Compound	Space group	Functional	Modulus of rigidity (G) [GPa]	Modulus of elasticity in tension [GPa]
orthorhombic Sc5Re2C7	Cmmm	DFT (r2SCAN)	118	293
orthorhombic Sr2Pt2Cd	Immm	DFT (r2SCAN)	29	75